Simulation summary

Crystal, Space group, Case, Theory, Remark, Barrier for electrons from rutile TiO2 by HSE06 [eV], Barrier for holes from rutile TiO2 by HSE06 [eV], Limiting barrier from rutile TiO2 by HSE06 [eV]
ordered Sn0.25Ge0.75Se, "Pm, No. 6", "(100)-oriented surface, against: TiO2", "band alignment (HSE06, as a correction to r²SCAN+rVV10)", from the mean of two unlike faces, 1.16, -3.37, -3.37